DFT results

We ran vdW-DF-C09 on BaPtBi3 in Pmn21, no. 31 (remark: doubtful: it includes the strain energy of another functional's geometry) and found that its formation energy is -0.49 eV/atom.